1. GaGe2Bi (I-42d): a learned potential, on slabs that it relaxed and DFT didn't Wulff-averaged surface energy from slabs optimized by a machine learning interatomic potential without DFT relaxation 0.712 J m-2, Wulff area fraction of the main facet family from slabs relaxed with a machine-learning potential but not with DFT 49 %, flatness of the Wulff polyhedron based on surface slabs relaxed only with a machine-learned force field 1, Wulff shape elongation (MLIP-relaxed slabs, no DFT relaxation) 1.01, sphericity of the equilibrium crystal shape from slabs relaxed with a machine-learning potential rather than DFT 0.95
2. LiVSi2O6 (C2/c): r2SCAN+U site magnetic moment (max.) 1.50 Bohr magnetons, magnetic polarization J 0.00 T, magnetic energy difference ΔE = E_other − E_FM (lowest-energy other order) -16 meV per magnetic atom